Computed values

| formula | space group | system | functional | result |
|---|---|---|---|---|
| TiHf2N3 | I4/mmm, tetragonal | [110], [001] shear strain component = +3% | DFT (PBE) | average nearest-neighbor distance 2.186 Å; distance from hafnium to the closest atom in its first coordination shell 2.143 Å; longest Hf bond length in the first coordination shell 2.327 Å |
| NbBiTe4 | P-6m2, hexagonal | cell parameters taken from BiVTe4 | PBE+D3(BJ) | average nearest-neighbor distance 2.967 Å; mean distance between the niobium site and the 6 closest atoms 2.786 Å |
| InAs (indium arsenide) | P63mc, hexagonal | cell parameters taken from InSb | DFT (PBE) | average nearest-neighbor distance 2.856 Å; mean distance between the arsenic site and the 4 closest atoms 2.862 Å |
| Re7W | Pmmm, orthorhombic | +3% [100] uniaxial strain, lateral dimensions fixed | DFT (PBEsol) | average nearest-neighbor distance 2.733 Å; distance from tungsten to the closest atom in its first coordination shell 2.755 Å; longest W bond length in the first coordination shell 2.836 Å |
| Mo3WS6Se2 | Pmm2, orthorhombic | [100], [001] shear strain component = +1.2% | r2SCAN+D3(BJ) | average nearest-neighbor distance 2.417 Å; distance from molybdenum to the closest atom in its first coordination shell 2.391 Å; longest Mo bond length in the first coordination shell 2.520 Å |
| GaY7N8 | P3m1, trigonal | cell parameters taken from In7GaN8 | DFT (PBEsol) | average nearest-neighbor distance 2.103 Å; mean distance between the yttrium site and the 4 closest atoms 2.156 Å |
| Ga3Mg | Pm-3m, cubic | cell parameters taken from LuGa3 | DFT (PBEsol) | average nearest-neighbor distance 2.930 Å; mean distance between the magnesium site and the 12 closest atoms 2.930 Å |
| TmNi2B2C (thulium nickel borocarbide) | I4/mmm, tetragonal | [001], [100] shear strain component = +4.5% | DFT (PBE) | average nearest-neighbor distance 1.850 Å; distance from nickel to the closest atom in its first coordination shell 2.072 Å; longest Ni bond length in the first coordination shell 2.100 Å |